Task: estimate the DFT-PBEsol result for Cr-site Pt in NaCrSe₂ [#166] (x_Pt = 25%) (remark: doubtful: the moment doesn't fit the electron count, so bands are partly filled on this k-mesh).
Answer: total spin moment per cell 8.47 μB and max. atomic spin moment m_s 2.914 μB

Task: estimate the DFT-PBE result for Cu substituting for Cd (site 4 of 4) in Cd4S3Se [P3m1] (1 in 16) (remark: doubtful).
Answer: total spin moment per cell 0.325 μB and max. atomic spin moment m_s 0.110 μB

Q: What does PBE+D3 give for Al substituting for Ge in GeSiN2O [Cc] (25% Al)?
A: The total spin moment per cell is 0.963 μB and the max. atomic spin moment m_s is 0.087 μB.

Q: What does DFT (LDA) give for a neutral Ge monovacancy (site 2 of 2) in Ge₃SiO₈ [#12] (36-atom simulation cell) (remark: doubtful: the moment doesn't fit the electron count, so bands are partly filled on this k-mesh)?
A: The total spin moment per cell is 3.416 μB and the max. atomic spin moment m_s is 0.301 μB.